At the HSE06 hybrid DFT level, the Ge_Si–B_Si center in alpha-quartz SiO2 (charge +1, spin 1, about C1 symmetry, nucleus: O with 1 B at 1.41 Å and 1 Si at 1.66 Å, 2.2 Å from the atom with the most spin) (remark: HSE06, which gave the structure, may spread the hole too far) shows an atomic p spin population ρ_p (PAW sphere) of 0.290 electrons. According to r2SCAN with semicore states, an O atom (bonded to 2 In and 1 Ga at 1.82 to 2.18 Å) in underdense amorphous InGaZnO4 of density 4.75 g/cm³ (quenched structure 1, no defects) (remark: such values missed their lab check; a learned potential made the glass) has a ¹⁷O NMR quadrupolar coupling parameter C_Q of 4.37 MHz. According to PBEsol ΔSCF on r2SCAN+rVV10 geometries, a C atom (bonded to 2 H, C and Ru, and to Ru of the surface) of intact adsorbed (2,4-dimethylpentadienyl)(ethylcyclopentadienyl)ruthenium on Ru(0001) with one hcp-bound O atom per four top-layer Ru atoms (2×2 periodicity) (adsorbate coverage of 0.99 per nm²) (remark: its lab check passed, but had no case like this) has a C 1s core-level binding energy relative to E_F (calibrated against one experimental peak) of 284.14 eV. At the r2SCAN+rVV10 level, the band of the symmetric N-H stretch of weakly hydrogen-bonded NH2 bonded to Si (one mode per cell) at the reacting site after the step N-H* + MoO2Cl2 → N-MoO2Cl* + HCl on Si(100)-2×1 saturated with one NH2 and one H per dimer (NH2 groups aligned on one side of the row) (1.2 nm² per periodic cell) (remark: the product may have lower forms) shows a mean length of the bonds involved in the stretch of 1.011 Å, a Cartesian interatomic force constant along the bond of 42.2 eV/Å² and a H-bond contact distance between H and O of 2.32 Å.